{"formula": "NiCu2Sn4", "sg": "C2/m, No. 12", "xc": "r2SCAN meta-GGA", "density of states within about 0.2 eV of the Fermi energy [states/eV per atom]": 0.327}
{"formula": "chalcopyrite magnesium silicon arsenide", "sg": "I-42d, No. 122", "case": "(001) in-plane biaxial strain of -3%", "xc": "r2SCAN meta-GGA", "strain energy per atom [meV atom⁻¹]": 10.78, "average in-plane stress (tensile positive) [GPa]": -2.547}
{"formula": "RbNaLi2Te2", "sg": "P4mm", "xc": "DFT (PBEsol)", "static dielectric constant ε0": 9.5}
{"formula": "ordered YSc0.5In0.5N2", "sg": "Pmmm, No. 47", "xc": "M06-SX", "calculated lowest direct band-gap energy E_dir [eV]": 2.040}
{"formula": "V3TaN", "sg": "Pm-3m, No. 221", "xc": "DFT (PBEsol)", "minimum optical phonon frequency ω_min at the Γ point (imaginary modes negative) [cm^-1]": 174.1}
{"formula": "Cs2BaCaZnSe4", "sg": "Cm", "case": "+1% biaxial strain in the (010) plane", "xc": "DD-r2SCANH", "calculated lowest direct band-gap energy E_dir [eV]": 3.454}
{"formula": "silicon carbide (SiC)", "sg": "I2_12_12_1, No. 24", "case": "(001) in-plane biaxial strain of -1%", "xc": "DFT (PBEsol)", "strain energy per atom [meV atom⁻¹]": 2.067, "average in-plane stress (tensile positive) [GPa]": -3.020}
{"formula": "ordered Hf0.5Zr1.5SnN", "sg": "P3m1, No. 156", "xc": "r2SCAN+rVV10", "calculated E_gap [eV]": 0.00}